Calculated properties

GdFe4Al8 in #139, -2.4% (001) biaxial strain, out-of-plane dimension fixed | MACE-MPA-0 (machine-learned potential) | strain energy Es: 15.74 meV per atom | average in-plane stress (tensile positive): -7.617 GPa
ordered Sn0.5Ge0.5Te in #8, +1.2% shear, axes [001] and [010] | LDA | strain energy Es: 0.500 meV per atom | shear stress σs: 0.468 GPa
Co2Ni3Cu3 in #99, (110)-plane biaxial strain: +2% | SevenNet-0 (machine-learned potential) | strain energy Es: 3.694 meV per atom | average in-plane stress (tensile positive): 2.504 GPa
Na2CdSnSe4 in #12, (010)-plane biaxial strain: -0.75% | LDA | strain energy Es: 0.665 meV per atom | average in-plane stress (tensile positive): -0.627 GPa
In3PAsSb in #8, (001)-plane biaxial strain: +0.75% | optB88-vdW | strain energy Es: 0.818 meV per atom | average in-plane stress (tensile positive): 0.560 GPa
SrSe in #225, +1.2% shear, axes [001] and [110] | PET-OMat-S (machine-learned potential) | strain energy Es: 0.301 meV per atom | shear stress σs: 0.254 GPa
PtNi2 in #71, -2% [100] uniaxial strain | MEAM (force field) | strain energy Es: 4.044 meV per atom | σ_uniaxial (tensile > 0): -5.466 GPa
15R-SiC, (0001)-plane biaxial strain: +1.5% | Tersoff (force field) | strain energy Es: 8.329 meV per atom | average in-plane stress (tensile positive): 8.372 GPa
ScVPSb in #186, +3.38% shear, axes [0001] and [11-20] | GGA-PBE | strain energy Es: 6.198 meV per atom | shear stress σs: 3.127 GPa
tetragonal BaTiO3 in #99, +1% [100] uniaxial strain | rigid-ion Morse (force field) (remark: doubtful) | strain energy Es: 0.513 meV per atom | σ_uniaxial (tensile > 0): 1.268 GPa
hcp Ag, (0001)-plane biaxial strain: -2.4% | EAM (force field) | strain energy Es: 13.55 meV per atom | average in-plane stress (tensile positive): -5.662 GPa
ordered Sn0.25Si0.75C in #156, (0001)-plane biaxial strain: +3% | PET-OMat-S (machine-learned potential) | strain energy Es: 27.18 meV per atom | average in-plane stress (tensile positive): 11.65 GPa
CaTl2Si2 in P4mm, +1% biaxial strain in the (110) plane | GGA-PBEsol | strain energy Es: 1.154 meV per atom | average in-plane stress (tensile positive): 0.655 GPa
Na2SrSnO4 in #187, -1.6% [0001] uniaxial strain | GGA-PBE | strain energy Es: 1.877 meV per atom | σ_uniaxial (tensile > 0): -2.189 GPa
ordered InP0.4As0.6 in #44, (010)-plane biaxial strain: +1% | r²SCAN | strain energy Es: 2.084 meV per atom | average in-plane stress (tensile positive): 1.202 GPa
CsLaS2 in #166, +3% (0001) biaxial strain, out-of-plane dimension fixed | PET-OMAD-S (machine-learned potential) | strain energy Es: 14.00 meV per atom | average in-plane stress (tensile positive): 2.157 GPa
CsAlO2 in #227, +2% (001) biaxial strain, out-of-plane dimension fixed | GGA-PBEsol | strain energy Es: 7.953 meV per atom | average in-plane stress (tensile positive): 3.884 GPa
Ag2CuAl in #156, -0.8% [11-20] uniaxial strain | PET-MAD-S 1.6 (machine-learned potential) | strain energy Es: 0.315 meV per atom | σ_uniaxial (tensile > 0): -0.858 GPa
Zn4GeSiO8 in #82, +1.2% shear, axes [001] and [100] | SevenNet-l3i5 (machine-learned potential) | strain energy Es: 0.331 meV per atom | shear stress σs: 0.725 GPa
sphalerite-type CdSe, +1.5% [001] uniaxial strain | PET-OMat-S (machine-learned potential) | strain energy Es: 0.592 meV per atom | σ_uniaxial (tensile > 0): 0.416 GPa
C in Fd-3m, -1.5% biaxial strain in the (111) plane | PET-OMat-S+D3(BJ) (machine-learned potential) | strain energy Es: 10.14 meV per atom | average in-plane stress (tensile positive): -19.80 GPa
alpha-Ga2O3, -1.2% [0001] uniaxial strain | GFN1-xTB (tight binding) | strain energy Es: 0.874 meV per atom | σ_uniaxial (tensile > 0): -2.216 GPa
GeBiSbTe4, sheet, +4.8% biaxial strain in its plane | GGA-PBE | strain energy Es: 29.29 meV per atom | mean in-plane 2D stress (positive = tensile): 3.900 N/m
Cd2SSe in P-4m2, +2% uniaxial strain along [100] | PBEsol+D3 | strain energy Es: 1.420 meV per atom | σ_uniaxial (tensile > 0): 0.867 GPa
ordered PbS0.5Se0.5 in #166, (10-10)-plane biaxial strain: +2.4% | PET-OMAD-S (machine-learned potential) | strain energy Es: 6.080 meV per atom | average in-plane stress (tensile positive): 1.471 GPa
zinc-blende CdS, (001)-plane biaxial strain: +2% | GGA-PBE | strain energy Es: 2.958 meV per atom | average in-plane stress (tensile positive): 0.902 GPa
ordered Ga0.2Al0.8P in #160, +3% (0001) biaxial strain, out-of-plane dimension fixed | GFN1-xTB (tight binding) | strain energy Es: 19.00 meV per atom | average in-plane stress (tensile positive): 4.385 GPa
wurtzite AlN, -1.5% (0001) biaxial strain, out-of-plane dimension fixed | LDA | strain energy Es: 7.804 meV per atom | average in-plane stress (tensile positive): -8.402 GPa
Ge2Si3 in R3m, +1.2% biaxial strain in the (0001) plane | GGA-PBE | strain energy Es: 3.643 meV per atom | average in-plane stress (tensile positive): 2.174 GPa
Fe3Ni3Se8 in C2/m, -1.5% biaxial strain in the (001) plane | MACE-MPA-0 (machine-learned potential) | strain energy Es: 2.807 meV per atom | average in-plane stress (tensile positive): -1.831 GPa
ordered Hf0.5Zr0.5Se2 in #164, (0001)-plane biaxial strain: +2% | LDA | strain energy Es: 7.296 meV per atom | average in-plane stress (tensile positive): 2.584 GPa
InGaAl2O6 in #8, (010)-plane biaxial strain: +3% | GGA-PBEsol | strain energy Es: 19.19 meV per atom | average in-plane stress (tensile positive): 9.450 GPa